{"formula": "Fm-3m NaCl(100) on Fm-3m Li2S(110), fit 2", "xc": "r2SCAN+rVV10", "separation work [J/m^2]": 0.241, "shortest distance across the interface [angstrom]": 2.67, "interfacial dipole energy [eV]": -1.04}
{"formula": "hexagonal ZnO(11-20) with a cubic SrMnO3(100) overlayer", "xc": "r2SCAN+rVV10 with HSE06 band edges", "valence-band edge of SrMnO3 above that of ZnO [eV]": -0.189, "conduction-band edge of SrMnO3 above that of ZnO [eV]": -0.760}
{"formula": "cubic TmAu(110)/cubic In2O3(110) interface", "xc": "r2SCAN+rVV10", "shortest distance across the interface [angstrom]": 2.06, "interfacial dipole energy [eV]": -0.627}
{"formula": "trigonal CaI2(0001)/tetragonal Si3Ge(110) [diamond structure (100)] interface", "xc": "r2SCAN+rVV10", "separation work [J/m^2]": 0.112, "shortest distance across the interface [angstrom]": 2.84, "interfacial dipole energy [eV]": -0.568}
{"formula": "orthorhombic YFeO3(110) with a trigonal SiO2(10-10) overlayer", "xc": "r2SCAN+rVV10 with HSE06 band edges", "valence-band edge of SiO2 above that of YFeO3 [eV]": -1.48, "conduction-band edge of SiO2 above that of YFeO3 [eV]": 2.76}
{"formula": "monolayer α-In2Se3 (tetrahedral In down) on Tl(0001)", "xc": "r2SCAN+rVV10", "work of adhesion W_adh for rigid separation [J/m^2]": 0.377, "out-of-plane spacing between the 2D layer and the electrode [angstrom]": 3.19, "contact work function [eV]": 3.60, "E_vac(with sheet) − E_vac(without sheet) [eV]": 1.78}
{"formula": "a-AlNbO4 deposited on GaN", "xc": "r2SCAN", "remark": "a learned potential made the glass", "dielectric film density [g/cm³]": 3.38, "optical dielectric constant of the insulator": 3.22}
{"formula": "Zn2InSbO6", "sg": "R3", "case": "partner: Ag(001)", "xc": "r2SCAN", "work of adhesion at the interface with Ag(001) calculated with the r2SCAN functional [J/m^2]": 1.00, "adhesion-to-cohesion ratio for contact with silver (001) at the r²SCAN level": 0.50}
{"formula": "trigonal SrSb2O6(10-12)/tetragonal ZnGa2S4(100) interface", "xc": "r2SCAN+rVV10", "separation work [J/m^2]": 0.709, "shortest distance across the interface [angstrom]": 1.90, "interfacial dipole energy [eV]": -1.18}
{"formula": "Pd4InSn", "sg": "Pmc21", "case": "(130) facet", "xc": "r2SCAN", "work function [eV]": 4.68}
{"formula": "cubic CdTe(110)/rhombohedral RbHoSe2(10-14) interface", "xc": "r2SCAN+rVV10", "separation work [J/m^2]": 0.389, "shortest distance across the interface [angstrom]": 2.70, "interfacial dipole energy [eV]": 0.817}
{"formula": "Ti3MoN", "sg": "Pm-3m", "xc": "r2SCAN", "first-step magnesium uptake by weight of starting material [%]": 71.9}
{"formula": "NaTa0.25Sb0.75O3/PbSnO3 on GdScO3(001)", "xc": "a dielectric-dependent hybrid + SOC", "remark": "this method failed a lab check: barrier for electrons", "conduction-band edge of PbSnO3 above that of NaTa0.25Sb0.75O3 [eV]": 0.425}
{"formula": "V2Be3Si", "sg": "P63/mmc", "xc": "r2SCAN", "heat of formation [eV per atom]": -0.46}
{"formula": "cubic LiBr(100)/cubic CsPbCl3(100) interface", "xc": "r2SCAN+rVV10", "separation work [J/m^2]": 0.335, "shortest distance across the interface [angstrom]": 2.72, "interfacial dipole energy [eV]": 0.445}
{"formula": "cubic Xe(100)/stannite Cu2CdGeTe4(001) interface", "xc": "r2SCAN+rVV10", "separation work [J/m^2]": 0.189, "shortest distance across the interface [angstrom]": 3.83, "interfacial dipole energy [eV]": -0.237}
{"formula": "Mn2FeCoNi2", "sg": "P4mm", "case": "double counting: fixed, kelvin: 600", "xc": "r2SCAN+DMFT at 600 K with a fixed double counting, paramagnetic", "DMFT bandgap E_g in the PM phase [eV]": 0.0, "maximum persistent local magnetic moment along one axis in the paramagnetic state (DMFT) [μ_B]": 3.53, "max. local √⟨m_z²⟩ (DMFT) [μ_B]": 3.70}
{"formula": "P63/mmc TaS2(0001) on P63/mcm Ti5Si3(10-11)", "xc": "r2SCAN+rVV10", "separation work [J/m^2]": 2.47, "shortest distance across the interface [angstrom]": 2.27, "Φ(TaS2) − Φ(Ti5Si3) [eV]": 2.63}
{"formula": "orthorhombic FeAl6(111)/cubic LaTe(100) interface", "xc": "r2SCAN+rVV10", "separation work [J/m^2]": 1.37, "shortest distance across the interface [angstrom]": 2.86, "Φ(FeAl6) − Φ(LaTe) [eV]": 1.60}
{"formula": "Fm-3m MgO(100) on R-3m Bi2GeTe4(0001)", "xc": "r2SCAN+rVV10 with HSE06 band edges", "valence-band edge of MgO above that of Bi2GeTe4 [eV]": -1.57, "conduction-band edge of MgO above that of Bi2GeTe4 [eV]": 4.78}
{"formula": "Ta6Pt8Be15", "sg": "Fm-3m", "xc": "r2SCAN", "theoretical density [g/cm³]": 13.40, "energy relative to competing phases [meV/atom]": -33, "cohesion energy [eV per atom]": 5.83, "density of states at the Fermi level [per eV per atom]": 0.32}
{"formula": "orthorhombic Ag3Sn(001)/tetragonal SnO2(101) interface", "xc": "r2SCAN+rVV10", "shortest distance across the interface [angstrom]": 2.24, "interfacial dipole energy [eV]": -1.34}
{"formula": "Cr5B6", "sg": "Cmmm", "xc": "r2SCAN", "shear elastic modulus [GPa]": 228, "Young's modulus E [GPa]": 539}
{"formula": "Aea2 Si2CN4(100) on I-42d ZnSnAs2(110)", "xc": "r2SCAN+rVV10", "separation work [J/m^2]": 1.06, "shortest distance across the interface [angstrom]": 1.90, "interfacial dipole energy [eV]": 0.878}
{"formula": "cubic Fe(100)/cubic KBr(100) interface", "xc": "r2SCAN+rVV10", "shortest distance across the interface [angstrom]": 3.16, "interfacial dipole energy [eV]": 1.40}
{"formula": "HgZnSnO4", "sg": "P4122", "xc": "r2SCAN", "mean atomic volume [A^3/atom]": 13.1}
{"formula": "F-43m InP(110) on F-43m CdTe(110)", "xc": "r2SCAN+rVV10 with HSE06 band edges", "valence-band edge of InP above that of CdTe [eV]": 0.107, "conduction-band edge of InP above that of CdTe [eV]": 0.197}
{"formula": "NaLa2CuGa2Ta2O12", "sg": "P42/n", "case": "(111) surface", "xc": "r2SCAN", "remark": "may be polar", "surface energy γ [J/m^2]": 1.27}
{"formula": "tetragonal SrO2(001) with a trigonal CaZn2As2(0001) overlayer", "xc": "r2SCAN+rVV10 with HSE06 band edges", "valence-band edge of CaZn2As2 above that of SrO2 [eV]": 2.44, "conduction-band edge of CaZn2As2 above that of SrO2 [eV]": -1.05}
{"formula": "hexagonal GaN(10-10)/monoclinic ScTaO4(010) interface", "xc": "r2SCAN+rVV10", "separation work [J/m^2]": 1.92, "shortest distance across the interface [angstrom]": 1.96, "interfacial dipole energy [eV]": 0.609}
{"formula": "Tl/CdSe(10-10)", "xc": "r2SCAN with HSE06 band edges", "remark": "this method failed a lab check: a barrier's change between two contacts on one III–V crystal; this method failed a lab check: a barrier's change between two nitrides or other such compounds on Si or Ge", "n-type Schottky barrier [eV]": 0.122, "p-type Schottky barrier [eV]": 1.29}
{"formula": "orthorhombic AlGaN2(010) [wurtzite (10-10)] contacted by bcc Mo(100)", "xc": "r2SCAN+rVV10 with HSE06 band edges", "remark": "this method failed a lab check: a barrier's change between two metals on one substrate", "n-type Schottky barrier [eV]": 1.55, "p-type Schottky barrier [eV]": 2.84}